Formula  Space group  Method  Remark  Mixing energy relative to Ba3SrTaNbO9 and Ca3SrTaNbO9 in the P3m1 structure [meV/atom]
NbTaSrCaBa2O9  P3m1, #156  DFT-PBEsol  doubtful: the cell and its end members may not have kept one structure  16.73